Within r2SCAN, KSnF3 in Pnma is found to have a theoretical density of 3.82 g/cm^3, an E$_{compound}$ − E$_{competing}$ phases of 19 meV atom⁻¹ and a cohesive energy of 4.04 eV per atom.